Simulation summary

DFT (PBEsol) gives V4InC3 (space group P6_3/mmc) a density of states within about 0.4 eV of the Fermi level of 0.432 states/eV per atom.